Simulation summary

Crystal  System  Theory  Remark  out-of-plane IR intensity per cell [km/mol]
(2×1) phase of H-covered Si(001)  band of the wag of SiH2 bonded to two Si (2 modes per cell) at the reacting site before the step H* + H* → H2(g) (with one atom from each of two neighbouring top atoms that aren't dimerised (SiH-H and SiH-H); each site atom also has an outer H), cell area 2.4 nm²  r²SCAN+rVV10  not checked against measurements; this method's intensities are noisy on Si and Ge, and weak ones by twofold or more  0.3
SiO2(101) (α-cristobalite, 4.9 single silanols/nm²)  band of the Hf-O stretch of OH bonded to Hf (the 3rd highest in wavenumber of 3 such; 2 modes per cell) at the reacting site before the step Hf-O-H* + ZrCl4 → Hf-O-ZrCl3* + HCl (earlier: HfCl4 binds at O-H and loses Cl as HCl, then H2O replaces the grafted group's Cl with OH, releasing HCl (three times)), cell area 1.6 nm²  r²SCAN+rVV10  not checked against measurements  14